formula  case  theory  remark  result
adsorbate-free AlN(10-10)  ordered monolayer of the phosphonic acid C4H11O3P (R-PO(OH)2 → RPO3H* + H*, R = butyl, H* on a surface anion)  BEEF-vdW on rev-vdW-DF2 geometries  not checked against measurements; a small difference, which magnifies errors; at one density or more, protons moved, so the layer isn't quite the equation's product  reaction energy ΔE_r per molecule inserted into the monolayer (from 2.59 to 3.24 molecules/nm², negative if downhill) -6.6 eV
adsorbate-free GaN(10-10)  ordered monolayer of the carboxylic acid C13H26O2 (R-COOH → RCOO* + H*, R = dodecyl, H* on a surface anion)  optB88-vdW on rev-vdW-DF2 geometries  not checked against measurements; a small difference, which magnifies errors  reaction energy ΔE_r per molecule inserted into the monolayer (from 2.43 to 3.04 molecules/nm², negative if downhill) -5.0 eV; reaction energy ΔE_r per molecule inserted into the monolayer (from 3.04 to 4.06 molecules/nm², negative if downhill) -3.5 eV
clean Ta(110)  ordered monolayer of the sulfonic acid C6H6O3S (R-SO3H → RSO3* + ½ H2, R = phenyl)  optB88-vdW on rev-vdW-DF2 geometries  not checked against measurements; a small difference, which magnifies errors; at one density or more, a packing with broken molecules is lower, so the layer may not last  reaction energy ΔE_r per molecule inserted into the monolayer (from 4.35 to 5.21 molecules/nm², negative if downhill) -0.1 eV
adsorbate-free NiAl(110)  ordered monolayer of the thiol C2H6S (R-SH → RS* + ½ H2, R = ethyl)  r2SCAN+rVV10 on rev-vdW-DF2 geometries  not checked against measurements; a small difference, which magnifies errors  reaction energy ΔE_r per molecule inserted into the monolayer (from 3.46 to 4.33 molecules/nm², negative if downhill) -0.9 eV
clean Ir(111)  ordered monolayer of the phosphonic acid C6H7O3P (R-PO(OH)2 → RPO3* + H2, R = phenyl)  optB88-vdW on rev-vdW-DF2 geometries  not checked against measurements; a thicker slab probably binds a little more strongly; a small difference, which magnifies errors  reaction energy ΔE_r per molecule inserted into the monolayer (from 3.93 to 4.49 molecules/nm², negative if downhill) -1.8 eV; reaction energy ΔE_r per molecule inserted into the monolayer (from 4.49 to 5.24 molecules/nm², negative if downhill) -1.9 eV
bare rutile TiO2(110)  ordered monolayer of the alcohol C4H10O (R-OH → RO* + H*, R = butyl, H* on a surface anion)  rev-vdW-DF2  not checked against measurements; sensitive to the slab's thickness; a small difference, which magnifies errors; at one density or more, protons moved, so the layer isn't quite the equation's product  reaction energy ΔE_r per molecule inserted into the monolayer (from 2.61 to 3.49 molecules/nm², negative if downhill) -1.7 eV
clean α-Al2O3(1-102) surface  ordered monolayer of the sulfonic acid C12H26O3S (R-SO3H → RSO3* + H*, R = dodecyl, H* on a surface anion)  BEEF-vdW on rev-vdW-DF2 geometries  not checked against measurements; a small difference, which magnifies errors  reaction energy ΔE_r per molecule inserted into the monolayer (from 2.74 to 4.11 molecules/nm², negative if downhill) -3.7 eV
clean Pd(111)  ordered monolayer of the amine C6H7N (R-NH2 → RNH2*, R = phenyl)  BEEF-vdW on rev-vdW-DF2 geometries  not checked against measurements; r2SCAN+rVV10's magnetism here may be an artefact; a small difference, which magnifies errors; at one density or more, not every molecule is bonded to the surface  reaction energy ΔE_r per molecule inserted into the monolayer (from 3.81 to 4.36 molecules/nm², negative if downhill) -0.7 eV
bare TiN(100)  ordered monolayer of the amine C10H6F17N (R-NH2 → RNH2*, R = 1H,1H,2H,2H-perfluorodecyl)  rev-vdW-DF2  not checked against measurements; a small difference, which magnifies errors  reaction energy ΔE_r per molecule inserted into the monolayer (from 2.80 to 3.20 molecules/nm², negative if downhill) -2.0 eV; reaction energy ΔE_r per molecule inserted into the monolayer (from 3.20 to 3.74 molecules/nm², negative if downhill) -1.1 eV
bare rutile GeO2(110)  ordered monolayer of the amine C12H27N (R-NH2 → RNH2*, R = dodecyl)  optB88-vdW on rev-vdW-DF2 geometries  not checked against measurements; sensitive to the slab's thickness; a small difference, which magnifies errors  reaction energy ΔE_r per molecule inserted into the monolayer (from 2.80 to 3.74 molecules/nm², negative if downhill) -2.0 eV
clean Al(111)  ordered monolayer of the alkyne C6H10 (R-C≡CH → RCC* + ½ H2, R = butyl)  r2SCAN+rVV10 on rev-vdW-DF2 geometries  not checked against measurements; a thicker slab binds a little more weakly; a small difference, which magnifies errors  reaction energy ΔE_r per molecule inserted into the monolayer (from 3.63 to 4.15 molecules/nm², negative if downhill) -0.2 eV; reaction energy ΔE_r per molecule inserted into the monolayer (from 4.15 to 4.84 molecules/nm², negative if downhill) -0.4 eV
clean Ni(111)  ordered monolayer of the alcohol C8H18O (R-OH → RO* + ½ H2, R = octyl)  rev-vdW-DF2  not checked against measurements; a small difference, which magnifies errors  reaction energy ΔE_r per molecule inserted into the monolayer (from 3.85 to 4.81 molecules/nm², negative if downhill) -1.0 eV; reaction energy ΔE_r per molecule inserted into the monolayer (from 4.81 to 5.50 molecules/nm², negative if downhill) 0.0 eV
clean Cu(100)  ordered monolayer of the amine C6H7N (R-NH2 → RNH2*, R = phenyl)  rev-vdW-DF2  not checked against measurements; a small difference, which magnifies errors; at one density or more, not every molecule is bonded to the surface  reaction energy ΔE_r per molecule inserted into the monolayer (from 3.94 to 4.51 molecules/nm², negative if downhill) -0.8 eV; reaction energy ΔE_r per molecule inserted into the monolayer (from 4.51 to 5.26 molecules/nm², negative if downhill) -0.1 eV
bare wurtzite ZnO(10-10)  ordered monolayer of the phosphonic acid C12H27O3P (R-PO(OH)2 → RPO3H* + H*, R = dodecyl, H* on a surface anion)  BEEF-vdW on rev-vdW-DF2 geometries  not checked against measurements; a small difference, which magnifies errors  reaction energy ΔE_r per molecule inserted into the monolayer (from 2.39 to 2.98 molecules/nm², negative if downhill) -3.9 eV
bare hexagonal La2O3(0001)  ordered monolayer of the thiol C18H38S (R-SH → RS* + H*, R = octadecyl, H* on a surface anion)  optB88-vdW on rev-vdW-DF2 geometries  not checked against measurements; a small difference, which magnifies errors; at one density or more, includes a rearrangement of the surface  reaction energy ΔE_r per molecule inserted into the monolayer (from 2.99 to 3.74 molecules/nm², negative if downhill) -4.3 eV; reaction energy ΔE_r per molecule inserted into the monolayer (from 3.74 to 4.99 molecules/nm², negative if downhill) -0.2 eV
adsorbate-free RuAl(110)  ordered monolayer of the alcohol C12H26O (R-OH → RO* + ½ H2, R = dodecyl)  optB88-vdW on rev-vdW-DF2 geometries  not checked against measurements; r2SCAN+rVV10's magnetism here may be an artefact; a small difference, which magnifies errors  reaction energy ΔE_r per molecule inserted into the monolayer (from 3.19 to 3.99 molecules/nm², negative if downhill) -2.9 eV; reaction energy ΔE_r per molecule inserted into the monolayer (from 3.99 to 5.32 molecules/nm², negative if downhill) -2.0 eV